DFT results

Within rev-vdW-DF2, zinc monoxide [P4/nmm] is found to have a calculated density of 4.905 g/cm3, a mean nearest-neighbour (NN) spacing of 2.013 Å, a lattice parameter a of 3.984 Å, a c lattice constant of 3.471 Å and a Zn-site bond length averaged over the 4 nearest neighbours of 2.013 Å. Experiment gives ZnO (hexagonal, P63mc) a density of 5.66 g/cm³.
Within DFT-PBEsol, TaW2CN2 [P3m1] is found to have a calculated density of 15.68 g/cm3, a mean nearest-neighbour (NN) spacing of 2.177 Å, a lattice parameter a of 2.901 Å, a c lattice constant of 8.556 Å and a Ta-site bond length averaged over the 6 nearest neighbours of 2.245 Å.
Within DFT-PBE, TaSbSe5 [Cmmm] (at 20 GPa) is found to have a calculated density of 6.701 g/cm3, a mean nearest-neighbour (NN) spacing of 2.433 Å and a Se-site bond length averaged over the 2 nearest neighbours of 2.468 Å.
Within DFT-PBEsol, PbSrHfSnO6 [P4/mmm] is found to have a calculated density of 8.376 g/cm3, a mean nearest-neighbour (NN) spacing of 2.205 Å, a lattice parameter a of 4.092 Å, a c lattice constant of 16.29 Å and a Hf-site bond length averaged over the 6 nearest neighbours of 2.047 Å.
Within DFT-PBEsol, TiWO5 [I4mm] is found to have a calculated density of 4.252 g/cm3, a mean nearest-neighbour (NN) spacing of 1.849 Å, a lattice parameter a of 5.134 Å, a c lattice constant of 9.236 Å and a Ti-site bond length averaged over the 5 nearest neighbours of 1.882 Å.
AuInSTe [I212121] was studied in DFT-PBEsol, where its calculated density equals 7.050 g/cm3, its mean nearest-neighbour (NN) spacing equals 2.553 Å, its lattice parameter a equals 6.003 Å, its cell length b equals 6.069 Å, its c lattice constant equals 12.19 Å and its Au-site bond length averaged over the 4 nearest neighbours equals 2.600 Å.
Within DFT-PBEsol, Co2AgPd [P2/m] (↑↓↑↓ spin stacking of (100) planes) is found to have a calculated density of 10.42 g/cm3 and a mean nearest-neighbour (NN) spacing of 2.647 Å.
Within DFT-PBEsol, LiCaAuAl [F-43m] is found to have a calculated density of 6.223 g/cm3, a mean nearest-neighbour (NN) spacing of 2.864 Å, a lattice parameter a of 6.613 Å and an Au-site bond length averaged over the 8 nearest neighbours of 2.864 Å.
Within DFT-PBEsol, SbGaN2 [P3m1] is found to have a calculated density of 5.767 g/cm3, a mean nearest-neighbour (NN) spacing of 2.019 Å, a lattice parameter a of 3.232 Å, a c lattice constant of 6.988 Å and a Sb-site bond length averaged over the 4 nearest neighbours of 2.424 Å.
Within DFT-PBE, BiNbN2Cl2 [Cmmm] is found to have a calculated density of 5.764 g/cm3, a mean nearest-neighbour (NN) spacing of 2.260 Å, a lattice parameter a of 7.203 Å, a cell length b of 10.02 Å, a c lattice constant of 3.201 Å and a Nb-site bond length averaged over the 4 nearest neighbours of 2.055 Å.
Within DFT-PBE, Na3SrYSe4 [P-43m] is found to have a calculated density of 3.151 g/cm3, a mean nearest-neighbour (NN) spacing of 2.853 Å, a lattice parameter a of 6.663 Å and a Sr-site bond length averaged over the 4 nearest neighbours of 2.984 Å.
ordered CdGa1.5Al1.5 [P-4m2] was studied in DFT-PBEsol, where its calculated density equals 5.825 g/cm3, its mean nearest-neighbour (NN) spacing equals 2.928 Å, its lattice parameter a equals 4.141 Å, its c lattice constant equals 8.560 Å and its Cd-site bond length averaged over the 12 nearest neighbours equals 2.961 Å.
SnSiO4 [I-4] was studied in DFT-PBE, where its calculated density equals 3.156 g/cm3, its mean nearest-neighbour (NN) spacing equals 1.693 Å, its lattice parameter a equals 5.323 Å, its c lattice constant equals 7.827 Å and its Sn-site bond length averaged over the 4 nearest neighbours equals 1.955 Å.
Sn2PbSi [R3m] was studied in DFT-r2SCAN, where its calculated density equals 6.004 g/cm3, its mean nearest-neighbour (NN) spacing equals 2.687 Å, its lattice parameter a equals 4.521 Å, its c lattice constant equals 22.16 Å and its Pb-site bond length averaged over the 4 nearest neighbours equals 2.786 Å.
Within rev-vdW-DF2, InB2N3 [Fmm2] is found to have a calculated density of 4.027 g/cm3, a mean nearest-neighbour (NN) spacing of 1.534 Å, a lattice parameter a of 2.724 Å, a cell length b of 6.986 Å, a c lattice constant of 15.47 Å and an In-site bond length averaged over the 3 nearest neighbours of 2.012 Å.
IrNi3Si8 [Cmmm] was studied in DFT-PBEsol, where its calculated density equals 6.032 g/cm3, its mean nearest-neighbour (NN) spacing equals 2.347 Å, its lattice parameter a equals 7.748 Å, its cell length b equals 10.86 Å, its c lattice constant equals 3.882 Å and its Ir-site bond length averaged over the 8 nearest neighbours equals 2.418 Å.